Simulation summary

According to r²SCAN, BaCa₇Mg₅ intermetallic (#44) has a plasma frequency of 2.63 eV, a rms Fermi velocity of 3.08 ×10⁵ m/s, a resistivity times mean free path of 24.5 ×10⁻¹⁶ Ω m², a lowest plasma frequency of 2.16 eV, a highest plasma frequency of 3.18 eV and a resistivity times mean free path along best axis of 18.2 ×10⁻¹⁶ Ω m².

According to HSE06, ordered NiTe₀.₅Se₀.₅ (#160) has a calculated band gap of 0.00 eV.